Within HSE06, the Si-Mg pair (Si_Hf–Mg_Hf) in polar orthorhombic hafnium(IV) oxide (Pca21) (charge -3, spin 1/2, about C1 symmetry, nucleus: O with 1 Si at 1.70 Å and 2 Hf at 2.08 to 2.23 Å, 1.7 Å from the atom with the most spin) (remark: the electron may be partly the host's own) is found to have an isotropic ¹⁷O hyperfine coupling a of -43.7 MHz, an axial ¹⁷O hyperfine coupling b (A∥ = a + 2b) of -6.82 MHz, a net spin on the atom (in its Voronoi cell) of 0.042 electrons, a net s spin on the atom (in its PAW sphere) of 0.005 electrons and a net p spin on the atom (in its PAW sphere) of 0.029 electrons.